Simulation summary

Au2SnS3 (space group Cc), neutral V_S defect (site 1 of 3), 36-atom cell, μ_i = μ_i(pure element) | GGA-PBE | defect formation enthalpy ΔH_f: 1.02 eV
Hf2W2C3 (space group R-3m), N_C defect (next to 3 Hf and 3 W), substituted fraction x = 1/12 | GGA-PBE | density of states N(E) averaged over approximately E_F ± 0.4 eV: 0.440 states/eV per atom
hexagonal Na3Sb (space group P63/mmc), (0001) surface, 9.5 Å film | PBE+D3 (remark: doubtful: it includes the strain energy of another functional's geometry) | surface energy per unit area: 0.45 J m-2
NaLiTaNbO6 (space group R3) | GGA-PBE | harmonic average of the effective mass of holes over crystal directions: 2.774 mₑ